Simulation summary

ωB97M(2)//PBE0-D3(BJ) gives gaseous NiCl2(thf) (thf: tetrahydrofuran) an energy of the broken-symmetry singlet relative to the triplet of 46.1 kJ/mol.
r2SCAN+rVV10//rev-vdW-DF2 predicts that the reaction AlCpI* → Al(Cp)* + I* on Al-terminated Al3Ti(110) (remark: this method puts whole depositions too far uphill) has a reaction energy (each species adsorbed separately) of 0.01 eV.